{"formula": "Ga5AlP6", "sg": "P3m1, trigonal", "case": "neutral Ga-on-P antisite (site 2 of 6), 36-atom cell", "xc": "PBEsol+D3(BJ)", "M_tot per cell [μ_B]": 0.001, "largest on-site spin moment [μ_B]": 0.000}
{"formula": "GaS", "case": "neutral S-on-Ga antisite in a sheet, 36-atom cell", "xc": "PBE", "M_tot per cell [μ_B]": 1, "largest on-site spin moment [μ_B]": 0.260}
{"formula": "ScGa2Al3N6", "sg": "Cm", "case": "neutral Ga vacancy (site 1 of 2), 36-atom cell", "xc": "PBEsol", "M_tot per cell [μ_B]": 3, "largest on-site spin moment [μ_B]": 0.452}
{"formula": "Mg3CdZn2O6", "sg": "P3m1, trigonal", "case": "Fe atom occupying a Zn lattice site (site 1 of 2), 1 in 6", "xc": "LAK", "remark": "doubtful: the moment doesn't fit the electron count, so bands are partly filled on this k-mesh", "M_tot per cell [μ_B]": 4.335, "largest on-site spin moment [μ_B]": 3.854}